| compound | symmetry | system | method | remark | result |
|---|---|---|---|---|---|
| 10^17 cm⁻³ Be-doped GaP from growth at 900 °C and anion share 0.6 | - | - | r2SCAN | in holes, at the solubility limit | base-10 logarithm of the doping limit per cm³ 19.92 |
| ScRuGa3 | Pm-3m | interstitial H | DFT-r2SCAN | - | binding energy of a single interstitial H atom -0.50 eV; V(host + one H atom) − V(host) 3.5 Å3; net spin moment change of the simulation cell after inserting one hydrogen atom 0.00 μ_B |